formula & symmetry & method & formation energy [eV/atom] \\
\hline
Hf2NbC3 & Pnma & DFT (r2SCAN) & -0.95 \\